Calculations on gaseous LuI (name: lutetium monoiodide) with ωB97M-V//ωB97X-D3(BJ) yield a Lu 6s character of the orbital vacated on vertical ionization of 79 %, an I 5p character of the orbital vacated on vertical ionization of 8 %, a Lu 5d character of the orbital vacated on vertical ionization of 5 %, a proportion of the orbital vacated on vertical ionisation lying outside the occupied shells of the free atoms of 6 % and an rms radius of the orbital vacated by ionization without geometry relaxation of 2.1 Å.